formula; space group; functional; result
orthorhombic Mg2CrO2(BO3); #55; r²SCAN+U; net moment 0.0 μB/atom
tetragonal Cu2MnGaS4; #121; DFT-r2SCAN; bulk modulus 78 GPa
orthorhombic Cu2Au2Ga; #36; DFT-r2SCAN; "interband ε2 (3 eV) 11; interband ε2 (5 eV) 5.9"
orthorhombic Sc3Mg13; #38; DFT-r2SCAN; "interband ε2 (0.5 eV) 129; interband ε2 (0.75 eV) 79; interband ε2 (1 eV) 49; interband ε2 (1.25 eV) 35; interband ε2 (1.5 eV) 25; interband ε2 (2 eV) 16"
monoclinic Eu(NH3)2Br2; #12; r²SCAN+rVV10; magnetisation 0.45 T
C10H10Br8N2Sn; P-1; r²SCAN+rVV10; "hole mass (at 3° from b) 3.5 m_e; hole mass (at 11° from a) 18 m_e"
rhombohedral BaRu(BO3)2; #167; DFT-r2SCAN; "mean Bader charge (Ba) 1.68 e; mean Bader charge (Ru) 2.00 e; mean Bader charge (B) 2.41 e; mean Bader charge (O) -1.42 e"
monoclinic Na2Mn2PaTe6; #12; r²SCAN+rVV10; "nearest neighbours (Mn–Te) 2.83 Å; nearest neighbours (Pa–Te) 2.97 Å; nearest neighbours (Na–Te) 3.15 Å"
monoclinic NaLiUS3; #11; DFT-r2SCAN; hole mass (along b) 1.3 m_e
triclinic Ba10YBi9O30; #2; r²SCAN shifted to the HSE06 gap; "refractive index at long wavelengths 2.62; electronic permittivity 6.89; refractive index at 589 nm 2.53; birefringence at long wavelengths 0.073; birefringence at 589 nm 0.446; onset of direct absorption at 1 per μm 1.49 eV"
monoclinic Ti2VZn2; #12; DFT-r2SCAN; "mean Bader basin volume (Ti) 12.8 Å³; mean Bader basin volume (V) 15.5 Å³; mean Bader basin volume (Zn) 17.3 Å³"
tetragonal La2RhPd3Sb4; #115; DFT-r2SCAN; energy of formation -0.9 eV/atom
CaCuF5; P21/c; r²SCAN shifted to the HSE06 gap; "refractive index at 589 nm (perpendicular to the bc plane) 1.61; refractive index at 589 nm (along b) 1.62; refractive index at 589 nm (along c) 1.74"
orthorhombic BaPtBi; #74; r²SCAN+rVV10; "plasma frequency 4.04 eV; rms Fermi velocity 7.07 ×10⁵ m/s; resistivity times mean free path 23.7 ×10⁻¹⁶ Ω m²; lowest plasma frequency 1.18 eV; highest plasma frequency 5.35 eV; resistivity times mean free path along best axis 14.7 ×10⁻¹⁶ Ω m²"
orthorhombic Ti4Mn3Co; #47; DFT-r2SCAN; "mean Bader basin volume (Ti) 10.4 Å³; mean Bader basin volume (Mn) 16.9 Å³; mean Bader basin volume (Co) 17.3 Å³"
tetragonal LaZr2Ag; #99; DFT-r2SCAN; states at the Fermi level 0.83 per eV per atom